[r2SCAN+rVV10] (010) orthorhombic ordered Si0.5Ge0.5O2 surface (space group Cmmm, #65), film thickness 12.3 Å: ionization potential = 8.16 eV
[GGA-PBEsol] (110) tetragonal WRhPt surface (space group I4mm, #107), film thickness 5.8 Å: density of states within about 0.2 eV of the Fermi energy = 0.987 states/eV per atom
[r2SCAN+D4] tetragonal KAcCl4 (space group P4/mmm, #123), Ba atom occupying a K lattice site (Ba(K)), sublattice concentration 1/4: substitution energy E_sub = 0.43 eV
[RS-DDH] cubic Fr2ScTlBr6 (space group Fm-3m, #225), neutral Tl interstitial (Tl(i)), supercell of 30 atoms: theoretical widest band gap in the vicinity of the Fermi level = 2.851 eV, theoretical electronic gap between occupied and empty levels = 0.964 eV, total spin moment m_s of the cell = 1 μB, max. atomic spin moment m_s = 0.284 μB